First-principles data

Crystal  Symmetry  System  Method  Result
HfSeTe  P3m1, trigonal  ultrathin sheet, N = 4 layers  PBE+D3(BJ)  ⟨d_NN⟩ 2.734 Å; vertical distance between the top and bottom atoms 22.54 Å; mean interlayer distance 6.385 Å
Hf4ZrNbC2N4  Amm2  -  PBEsol  Nb–neighbour distance averaged over the 6 closest atoms 2.261 Å